Computed values

Crystal; Case; Method; Remark; Result
silicon-I; Ge_{Si}-Vac_{Si}, most favourable atomic arrangement for each defect charge; HSE06; "the spin is unsure; a charge isn't stable at this strain"; charge transition level ε(0/-1) relative to the VBM at -2% biaxial strain in the (001) plane, most favorable defect orientation 0.921 eV
cubic gallium(III) phosphide; O_{P} defect, most favourable atomic arrangement for each defect charge; HSE06; "a charge isn't stable at this strain; not checked against measurements"; "charge transition level ε(+1/0) relative to the VBM at -2% biaxial strain in the (001) plane, most favorable defect orientation 1.254 eV; charge transition level ε(+1/0) relative to the VBM at +2% biaxial strain in the (001) plane, most favorable defect orientation 1.277 eV"